Simulation summary

[PBE] BiSbSTe₂, lead dopant on a bismuth site in a sheet, 1 in 4 (remark: doubtful): substitution energy = 0.51 eV
[PET-OMat-S (machine-learned potential)] PdTeSe (space group P3m1), phosphorus dopant on a selenium site, 1 in 9: substitution energy = 0.66 eV